Calculated properties

r2SCAN predicts that Ga3BN3P (space group Cm) has a lattice parameter a of 11.88 Å, a b of 3.205 Å, a unit-cell edge length c of 5.607 Å, a D_calc of 5.128 g/cm3, an average nearest-neighbour interatomic distance of 1.829 Å and a conventional-cell β of 117.3 °.
Experimentally, unstrained YNbO4 (fergusonite, tetragonal, I41/a) has a density of 5.7 g/cm³ (natural mineral). Experimentally, unstrained YNbO4 (fergusonite-(Y), scheelite type, I41/a) has a = 5.16, c = 10.89 Å. r2SCAN gives tetragonal YNbO4 (ε_biax = -2% in the (001) plane) a lattice parameter a of 5.095 Å, a unit-cell edge length c of 11.13 Å, a D_calc of 5.650 g/cm3, an average nearest-neighbour interatomic distance of 1.937 Å, a shortest O–X distance (X in the first shell) of 1.866 Å and a distance from O to its farthest first-shell neighbor of 1.866 Å.
r2SCAN predicts that Ba4TiRu3O12 (space group R-3m) (at 2.5 GPa) has a lattice parameter a of 5.699 Å, a unit-cell edge length c of 28.28 Å, a D_calc of 6.840 g/cm3, an average nearest-neighbour interatomic distance of 2.153 Å, a shortest Ba–X distance (X in the first shell) of 2.789 Å and a distance from Ba to its farthest first-shell neighbor of 2.964 Å.
r²SCAN+rVV10 predicts that RuSe4 (space group C2/m) (+1.5% biaxial strain in the (001) plane) has a lattice parameter a of 11.94 Å, a b of 3.848 Å, a unit-cell edge length c of 4.841 Å, a D_calc of 6.397 g/cm3, an average nearest-neighbour interatomic distance of 2.435 Å and a shortest Se–X distance (X in the first shell) of 2.422 Å.